| compound | space group | system | theory | remark | ionization potential [eV] | expt. |
|---|---|---|---|---|---|---|
| NbS$_2$Br$_2$ | P$\bar{1}$, no. 2 | free-standing 2D crystal, 1 layer | HSE06@PBE | - | 5.97 | - |
| BAl2As2Sb | Imm2 | (100) surface, 3.9 Å film | TPSS | - | 5.41 | - |
| (11$\bar{2}$0) GaAl$_2$P$_2$As surface | P3m1, no. 156 | 7.8 Å film | HSE06@PBE | - | 5.90 | - |
| Mg2Cl3Br | P-6m2 | (11-20) surface, 4.3 Å film | DFT (LDA) | - | 7.04 | - |
| (0001) Na3As-type rubidium antimonide surface | - | 22.3 Å film | r2SCAN+D4 | - | 2.07 | Rb3Sb (P63/mmc): ionisation energy 2.2 eV (film, effective photoemission threshold of photocathode) |
| Zr$_2$Sn$_2$SeS$_7$ | - | free-standing 2D crystal | RPBE | doubtful | 6.35 | - |
| (100) HfSnO$_4$ surface | P$\bar{4}$2$_1$m, no. 113 | 9.7 Å film | HSE06@PBE | - | 9.12 | - |
| (110) GeSiO$_4$ surface | I4$_1$md, no. 109 | 8.6 Å film | DFT-PBEsol | - | 8.45 | - |
| (010) In$_3$PAsSb surface | Cm, no. 8 | 4.4 Å film | DFT-PBEsol | - | 5.08 | - |
| GePtS$_2$Se$_2$ | P2/m, no. 10 | free-standing 2D crystal, 1 layer | r2SCAN+rVV10 | - | 6.27 | - |
| (10$\bar{1}$0) ScAlN$_2$ surface | R$\bar{3}$m, no. 166 | 3.5 Å film | DFT-PBE | - | 4.37 | - |
| (100) β-gallium(III) oxide surface | C2/m, no. 12 | 17.9 Å film | PBEsol+D3 | - | 7.08 | - |
| (11$\bar{2}$0) zinc silicon nitride surface | R3m, no. 160 | 9.2 Å film | HSE06@PBE | - | 6.41 | - |
| CsSrBr3 | Pnma | (100) surface, 16.8 Å film | PBE+D4 | - | 6.59 | - |
| (010) MgAgN surface | Pnma, no. 62 | 3.6 Å film | RPBE | - | 3.49 | - |
| (010) marcasite iron(II) disulfide surface | - | 5.4 Å film | DFT-PBE | doubtful | 5.14 | - |
| alpha-platinum dioxide | P$\bar{3}$m1, no. 164 | free-standing 2D crystal, 4 layers | vdW-DF-C09 | - | 7.18 | - |
| rhombohedral LaGaO3 | R-3c | (11-20) surface, 5.5 Å film | DFT-PBEsol | - | 5.99 | - |
| (11$\bar{2}$0) MgZnO$_2$ surface | R3m, no. 160 | 6.4 Å film | DFT (LDA) | - | 5.79 | - |
| (10$\bar{1}$0) wurtzite indium antimonide surface | P6$_3$mc, no. 186 | 8.0 Å film | DFT-PBEsol | - | 4.60 | InSb (F-43m): ionisation energy 4.8 eV (photoemission threshold) |
| Sc$_2$SeS$_2$ | - | free-standing 2D crystal | LAK | - | 6.90 | - |
| ZrSnS$_4$ | P2/m, no. 10 | free-standing 2D crystal, 2 layers | PBE+D3(BJ) | - | 6.56 | - |
| TiPBr | P3m1, no. 156 | free-standing 2D crystal, 3 layers | DFT (LDA) | doubtful | 4.79 | - |
| lead(II) sulfide | - | free-standing 2D crystal | DFT-PBE | - | 4.50 | - |
| InGaS$_2$ | P$\bar{3}$m1, no. 164 | free-standing 2D crystal, 2 layers | PBE+D3 | - | 5.89 | - |
| (11$\bar{2}$0) AlHfN$_2$F surface | P$\bar{6}$m2, no. 187 | 10.0 Å film | DFT-PBE | - | 4.34 | - |
| (100) Ga$_3$PAs$_2$ surface | I$\bar{4}$m2, no. 119 | 4.0 Å film | DFT-PBEsol | - | 5.24 | - |
| (11$\bar{2}$0) wurtzite indium phosphide surface | - | 6.3 Å film | vdW-DF-cx | - | 5.47 | InP (F-43m): ionisation energy 5.75 eV |
| (100) yttrium niobate surface | P2$_1$, no. 4 | 15.3 Å film | DFT-PBEsol | - | 6.83 | - |
| (100) La$_4$N$_2$S$_3$ surface | Pnnm, no. 58 | 13.6 Å film | HSE03 | doubtful: the cells may differ in a second way, such as a distortion that only some of them made, so their differences needn't come from the stated change | 3.32 | - |
| (11$\bar{2}$0) InAl$_2$P$_3$ surface | P3m1, no. 156 | 4.0 Å film | DFT-PBEsol | - | 5.85 | - |
| rhombohedral indium monoselenide | - | free-standing 2D crystal, 2 layers | DFT (LDA) | - | 5.77 | - |